B3LYP-D4/C-PCM with no outer waters gives the [Sb(HO2)2(OH)4]⁻ anion in water (octahedral, singlet, ligand bound by 2 O, protonated at O ×2; ligand, in any protonation state: peroxide) a distance from the antimony center to the ligand's closest coordinating oxygen of 2.086 Å, a longest bond length from Sb to the ligand's O of 2.093 Å, a shortest Sb–OH bond length of 1.998 Å and a largest Sb–O(hydroxido) bond distance of 2.013 Å.